* tetragonal ZnSc2Y [P4mm, No. 99], neutral V_Sc (13-fold site), supercell of 32 atoms: r2SCAN average displacement of first-nearest-neighbor atoms away from the defect site 0.035 Å, maximum displacement of a host atom from its unrelaxed position 0.063 Å
* moganite (SiO2), Zn_Si (site 2 of 2), 1 of 18 replaced: r2SCAN substitution energy E_sub 9.8 eV
* rhombohedral Ag3Mg4 [R-3, No. 148], neutral Mg_Ag, Ag-rich limit, 28-atom supercell: HSE06 (remark: doubtful: it includes the strain energy of another functional's geometry) defect formation enthalpy ΔH_f 0.9 eV
* (100)-oriented tetragonal FeMnYSi2 surface [I-4m2, No. 119], film thickness 5.8 Å: PBEsol density of states within about 0.2 eV of the Fermi energy 0.815 states/eV per atom, spin polarisation of the electronic states near the Fermi level -7.77 %, highest spin magnetic moment among all atomic sites 2.602 μB
* α-PtO2 [P-3m1, No. 164]: BEEF-vdW (remark: doubtful: it relaxed to a cell whose proportions differ from the given one's by over 8%) V/N 13 Å3/atom
* CrB-type SrGe, Ba_Sr, 1 of 16 replaced: PBEsol substitution energy E_sub 0.1 eV
* InTe [C2/m], neutral In vacancy (site 1 of 3), 36-atom cell, In-rich: LDA (remark: doubtful: it includes the strain energy of another functional's geometry) defect formation enthalpy ΔH_f 2.5 eV
* (101)-oriented tetragonal Mo4Ta5Hf surface [P4/mmm, No. 123], film thickness 12.6 Å: HSE06 (remark: doubtful: it includes the strain energy of another functional's geometry) surface energy 3.0 J/m^2